GGA-PBE gives orthorhombic indium(II) sulfide (input structure in space group P21/c) (remark: doubtful: it includes the strain energy of another functional's geometry) a total-energy difference E − E_Pnnm of 0.04 meV per atom.